1. MoOBr4 in P-1: optB88-vdW//rev-vdW-DF2 (remark: not checked against measurements; has imaginary modes) E_f (from solid Mo and O₂ gas and Br₂ gas) -1.10 eV atom⁻¹
2. otherwise H-covered GaN(0001), reaction NH3(g) + Cl* → NH2* + HCl(g) (exchange with a surface group; the molecule's H atom bonds to the surface group's Cl atom, and the rest of the molecule stays on the surface) at a surface Ga atom, H on three top atoms in four, a neighbouring Ga bears H, 1.05 nm² cell: ωB97M-V//r2SCAN+rVV10 (remark: not checked against measurements) E_ads of the unreacted molecule (negative = bound) -2.17 eV, E(separated products) − E(separated reactants) 0.74 eV
3. the gas-phase dissociative electron attachment e⁻ + SiPh(OMe)3 → Si(OMe)3⁻ + Ph: r2SCAN-D4//ωB97X-D3(BJ) (remark: not checked against measurements) minimum energy thermochemically required for the reaction at 0 K 2.99 eV
4. single Mo adatom on a 1.5% biaxially compressed Mo(110) surface: transition-state theory on RPBE with r2SCAN+rVV10's prefactor (remark: not checked against measurements) hop frequency per pathway in the easiest direction at 25 °C 750 s⁻¹, hop frequency per pathway in the easiest direction at 100 °C 59000 s⁻¹, hop frequency per pathway in the easiest direction at 250 °C 8.5e+06 s⁻¹, hop frequency per pathway in the easiest direction at 400 °C 1.3e+08 s⁻¹
5. a-InGaZnO4 model prepared by cooling at 3 K/ps, O atom (bonded to 3 In; 3.68 Å from the defect) at an O vacancy (charge 0; the missing O was bonded to 1 In, 1 Ga and 1 Zn; nearest metals Ga at 1.5 Å, Zn at 1.8 Å, In at 1.8 Å, In at 3.4 Å and Zn at 3.4 Å): r2SCAN meta-GGA (remark: not checked against measurements; a learned potential made the glass; with the core hole its sign may differ) initial-state ΔBE(O 1s) vs. the O mean in the defect-free film -0.68 eV, initial-state O 1s core-level binding energy shift relative to the same atom in the defect-free structure 0.04 eV
6. regular Al–O bond near the interface between amorphous InGaZn4O7 and amorphous Al2O3 on top of it, 1.3 Å into the amorphous Al2O3 from interface 2, total charge 0, reaction: Al-O + H2 → Al-H + H-O: r2SCAN+rVV10 (remark: one path at one site in one model; not checked against measurements) energy of the initial state with respect to the neutral site plus free H2 0.37 eV, ΔEFS vs. neutral site + H2(g) 2.40 eV
7. C at the (10-12)[1-210] symmetric tilt grain boundary in hcp Ru, 1.46 solute atoms per nm²: RPBE (remark: the same calculation in r2SCAN missed its lab check) min. E_seg, E(most stable segregation site) − E(most stable site in bulk Ru) -0.70 eV
8. otherwise H-passivated Si(001)-2×1 surface, reaction SiCl3* + H* → SiCl2* + HCl(g) (elimination from an adsorbed fragment; the group's Cl leaves with the other site's H, and its Si atom bonds to that site) at neighbouring atoms of two dimers in one row (Ge-SiCl3 and Ge-H), 2.36 nm² slab cell: RPBE//r2SCAN+rVV10 (remark: not checked against measurements) ΔE_rxn (separated products) 1.31 eV, surface reaction energy excluding product desorption 1.49 eV, energy cost of desorbing the gaseous product from the surface -0.18 eV
9. AlF2 adsorbed on Al/Rh-terminated RhAl(110): rev-vdW-DF2 (remark: this method missed its lab check) formation energy w.r.t. Al(s) + HF(g) + H2(g) -4.35 eV
10. the aqueous cleavage of the Si-O bond of Si(OH)2F-OSi(OH)3 (a cluster model of SiO2) by water (helped by F⁻), 3 further explicit waters, etchant at 1 mol/L, associative path: LC-ωPBE-D3(BJ)/SMD//B3LYP-D4 (remark: this method missed its lab check; in ωB97M-V/SMD it lies below a neighboring minimum, so is no barrier from that side) G(TS1) − G(separated reactants) for Si–O formation at 25 °C 21.6 kJ/mol
11. cubic SrTiO3, Cl substitutional on O: HSE06 + a hydrogenic model with r2SCAN's band mass (remark: the host's gap is unsure; this method missed its lab check) E(+1/0) - E_VBM 3.33 eV, E_CBM - E(+1/0) 0.00 eV
12. product complex for the gas-phase ligand-exchange reaction Nb(CH3)3Cl2 + AlH3 → NbH(CH3)3Cl + AlH2Cl, 2S+1 = 1: PBE0-D3(BJ)//ωB97X-D3(BJ) (remark: not checked against measurements) enthalpy relative to the separated reactants at 298 K -126.9 kJ/mol
13. Al2O3 in #167, corundum lattice, stretched along [0001] with full lateral and shear relaxation: r2SCAN meta-GGA (remark: on a k-mesh that may miss the band edges) calculated band gap at 12.5% tensile strain 5.27 eV
14. SiClI(ads) → SiCl(ads) + I(ads) on Si-terminated PtSi(011) (axes b < a < c): optB88-vdW//rev-vdW-DF2 (remark: the same calculation in rev-vdW-DF2 missed its lab check) reaction barrier measured from the adsorbed reactant 0.09 eV
15. bare Cu(111) versus amorphous SiO2 with 4.1 OH per nm², initial uptake of tetrakis(ethylmethylamido)hafnium after the inhibitor acetylacetone (enol) (100 Pa; a full layer wherever it stays), precursor at 10 Pa: transition-state theory on rev-vdW-DF2//r2SCAN+rVV10 (no better than guessing on published processes) (remark: this method missed its lab check on sticking probabilities; first steps on ideal surfaces, not a film's selectivity; one patch of a glass that a learned potential made; the slab has a lower form; this approach missed its lab check on selectivity; uptake on Cu(111) may be too high; uptake on SiO2 may be too high) log10 of the uptake rate ratio of Cu(111) to SiO2 at 150 °C 0.0, log10 of the uptake rate ratio of Cu(111) to SiO2 at 250 °C -0.4, log10 of the uptake rate ratio of Cu(111) to SiO2 at 350 °C -1.5
16. gaseous IrCl(CO)⁺, cation of: carbonylchloroiridium: ωB97M-V//ωB97X-D3(BJ) spin multiplicity of the ground state 2
17. amorphous In-Zn mixed oxide with a molar In-to-Zn ratio of 2:1, In atom (neighbours O at 2.10, 2.10, 2.11, 2.14 and 2.23 Å; nearest metal In at 3.09 Å), pristine structure from quench run 2: r2SCAN meta-GGA (remark: not checked against measurements; a learned potential made the glass) initial-state ΔBE(In 1s) vs. the In mean in the defect-free film -0.11 eV
18. RhCl(PF3)2* fragmentation step giving RhCl(PF3)* + PF3* on an Rh(111) slab: r2SCAN+rVV10//rev-vdW-DF2 (remark: this method puts whole depositions too far uphill; the slab's lower magnetic state isn't used) ΔE of reaction with adsorbates at infinite separation -0.51 eV
19. the gas-phase dissociative electron attachment e⁻ + SnMe2Et → SnMeEt⁻ + CH3: CCSD(T)//ωB97X-D3(BJ) (remark: not checked against measurements) minimum energy thermochemically required for the reaction at 0 K 0.85 eV
20. aluminum-doped germanium (Fd-3m) with a substitutional dopant concentration of 3.4×10²⁰ cm⁻³ (0.781 at.%), periodic charge-neutral doping, pristine r2SCAN lattice constants, SOC not included, using the L-valley conduction band edge: TASK on r2SCAN geometries (remark: the same calculation in HSE06 missed its lab check) optical band gap widening (undoped host, same hole concentration, jellium background) 0.454 eV, optical effective mass of the undoped host with the same number of holes in a jellium background 0.250 m₀, unscreened Drude plasma frequency of the pure host with equivalent jellium-compensated hole doping 1.37 eV
21. c-In2O3, F substitutional on O neighboring an In vacancy defect, S = 1/2 center of charge -1 and roughly C1 symmetry, on the In site coordinated by 6 O at 2.19 Å on average: r2SCAN on HSE06 geometries (remark: this charge is never the stable one) combined contribution of all fluorine atoms to the net spin magnetisation 0.00 electrons, combined contribution of all indium atoms to the net spin magnetisation -0.02 electrons, combined contribution of all oxygen atoms to the net spin magnetisation 1.02 electrons
22. monoclinic P21/c Hf0.5Zr0.5O2 doped with 6.25% Ti on the cation sites, in-plane cell vectors of the polar phase's (111) plane scaled by +1% biaxial strain, own orientation of lowest energy, one special quasi-random Hf15Zr15Ti2O64 cell: r2SCAN+rVV10 (remark: not checked against measurements) mean static dielectric constant at fixed strain 21.2, clamped out-of-plane static dielectric constant, long axis tilted ~55° and 2-fold axis ~55° from the film normal, the normal lying within the obtuse angle 22.8, average high-frequency dielectric constant ε∞ 5.03, lowest principal clamped static permittivity ε^S 17.9, median principal value of the static relative permittivity tensor, constant strain 22.3, highest principal static k value at fixed strain 23.6
23. beta-Ga2O3 in C2/m, interstitial N, net spin 1 μB at charge 0 and 0 μB at charge -1, in a metastable form at charge -1: r2SCAN meta-GGA (remark: this method missed its lab check) E(0/-1) - E_VBM 2.91 eV, E_CBM - E(0/-1) 0.12 eV
24. antipolar Hf0.5Zr0.5O2, orthorhombic, SG 61 (Pbca), in-plane cell vectors of the polar phase's (001) plane scaled by +1% biaxial strain, own orientation of lowest energy, one special quasi-random Hf16Zr16O64 cell: r2SCAN+rVV10 V per cation 33.58 Å³, in-plane film stress, averaged over the two in-plane directions (tensile > 0) 3.7 GPa